{"formula": "SiPOF5", "sg": "#11", "xc": "BSE on r2SCAN", "linear dichroism at the P 1s absorption edge [Mb]": 1.81, "BSE depth of the lowest-energy P K-edge XAS peak below the CBM [eV]": 6.5}